Calculated properties

fluorinated (111) facet of bixbyite In$_2$O$_3$ carrying 3.4 F per square nanometre, reaction In(HCOO)2* + F* → In vacancy + InF(HCOO)2(g) at a top In atom (originally bonded to 3 O and 3 F), surface area of 1.78 nm² per cell by ωB97M-V//r²SCAN+rVV10 (remark: not checked against measurements; a state may be metastable) → desorption energy of the etch product 5.78 eV
beta-silicon nitride (space group P6$_3$/m), V$_{N}$-B$_{Si}$ associate, charge +1, spin 1/2, on the N site with 3 Si at a mean 1.73 Å, about Cs symmetry, nucleus: Si with 3 N at 1.69 to 1.70 Å, with the most spin, mean of 2 alike by DFT-HSE06 (remark: this charge is never the stable one; the isotropic part lacks core polarization) → principal ²⁹Si hyperfine value (smallest in size) -189 MHz, principal ²⁹Si hyperfine value (middle in size) -190 MHz, principal ²⁹Si hyperfine value (largest in size) -263 MHz
first intermediate of Ge–O bond scission in Ge(OH)$_3$-OGeH$_3$ (GeO$_2$ cluster model) by HF in water, 3 further explicit waters, etchant at 1 mol/L, associative path; at this point: adduct by ωB97M-V/SMD//B3LYP-D4 → Ge-O Wiberg bond order (bond to the leaving group) 0.57, intrinsic atomic orbital charge on the central Ge 1.76 e, intrinsic atomic orbital charge on the leaving O -0.89 e, Ge-F Wiberg bond order (new bond) 0.46
vacancy at a Sn site in free-standing monolayer puckered SnS by dielectric-dependent range-separated hybrid r²SCAN (remark: one charge is never the lowest in HSE06 (negative U); such values missed their lab check) → transition level above valence band (+1/0) 0.53 eV, transition level below conduction band (+1/0) 2.56 eV, transition level relative to the vacuum level (+1/0) -5.14 eV, transition level above valence band (0/-1) 1.69 eV, transition level below conduction band (0/-1) 1.40 eV, transition level relative to the vacuum level (0/-1) -3.99 eV